DFT results

1. Nb3Al2 (P4/mbm), (100) surface, 10.4 Å film: AM05 work function 3.8 eV
2. Sn3CuO4, P substituting for O (next to 4 Sn) in a sheet, 1 in 16: DFT-PBEsol (remark: doubtful) work function 4.8 eV
3. ZrRh8Sb2 (Immm), (001) surface, 6.1 Å film: DFT-PBEsol work function 4.8 eV
4. PdBr3 (C2/m, no. 12), nanosheet, 1 layer: r2SCAN+D3(BJ)-ATM work function 5.9 eV